Computed values

| formula | system | functional | remark | result |
|---|---|---|---|---|
| thermal ALD of NiAl on Al-terminated NiAl(100) from NiCp(NO), then AlH(CH3)2 | doses: 10 Pa for 2 s then 100 Pa for 10 s, with 5 s purges | a mean-field microkinetic model on rev-vdW-DF2 (worse than guessing on published processes) | this model missed its lab check; growth from the precursor alone may be false; the precursor already loosens a ligand as it lands; the model has no sink for the precursor's carbon, so any that stays limits growth; saturation is unsure, as dense layers rebuild the surface; the cycles deposit an excess of the co-reactant's metal, with solid C favoured; the co-reactant alone keeps depositing its own metal | net growth per cycle (GPC) of Al at 300 °C 46 atoms/nm²; net growth per cycle (GPC) of Ni at 300 °C 0.00 atoms/nm²; net growth per cycle (GPC) of Al at 400 °C 15000 atoms/nm²; net growth per cycle (GPC) of Ni at 400 °C 0.026 atoms/nm² |
| RhAl thermal ALD with alternating Rh(CH2CHCH2)(CO)2 and Al(C2H5)3 pulses, Rh(CH2CHCH2)(CO)2 first, on RhAl(110) with mixed Al–Rh termination | doses: 10 Pa for 2 s then 100 Pa for 10 s, with 5 s purges | a mean-field microkinetic model on r2SCAN+rVV10//rev-vdW-DF2 (worse than guessing on published processes) | this model missed its lab check; the model has no sink for the precursor's carbon, so any that stays limits growth; no growth of RhAl; that may be false, as this functional puts deposition too far uphill; not yet steady | net growth per cycle (GPC) of Al at 100 °C 0.00 atoms/nm²; net growth per cycle (GPC) of Rh at 100 °C 0.00 atoms/nm² |
| thermal ALD of CuAl2 on Al/Cu-terminated θ-CuAl2(101) from Cu(hfac)(cod), then Al(CH3)3 | doses: 10 Pa for 2 s then 100 Pa for 10 s, with 5 s purges, cod: 1,5-cyclooctadiene, hfac: hexafluoroacetylacetonate | a mean-field microkinetic model on RPBE//rev-vdW-DF2 (worse than guessing on published processes) | this model missed its lab check; the precursor already loosens a ligand as it lands; the model has no sink for the precursor's carbon, so any that stays limits growth; saturation is unsure, as dense layers rebuild the surface; no growth of CuAl2, with solid C favoured; that may be false, as this functional puts deposition too far uphill | net growth per cycle (GPC) of Al at 100 °C 0.00 atoms/nm²; net growth per cycle (GPC) of Cu at 100 °C 0.00 atoms/nm²; net growth per cycle (GPC) of Al at 200 °C 0.00 atoms/nm²; net growth per cycle (GPC) of Cu at 200 °C 0.00 atoms/nm² |
| thermal ALD of RuAl on Al/Ru-terminated RuAl(110) from RuF5, then Al(CH3)3 | doses: 10 Pa for 2 s then 100 Pa for 10 s, with 5 s purges | a mean-field microkinetic model on RPBE//rev-vdW-DF2 (worse than guessing on published processes) | this model missed its lab check; saturation is unsure, as dense layers rebuild the surface; no growth of RuAl, with solid AlF3 favoured; that may be false, as this functional puts deposition too far uphill | net growth per cycle (GPC) of Al at 100 °C 0.00 atoms/nm²; net growth per cycle (GPC) of Ru at 100 °C 0.00 atoms/nm² |